Calculated properties

ZnAlPS (R3) by DD-RSH-CAM with spin-orbit coupling → computed Eg 3.63 eV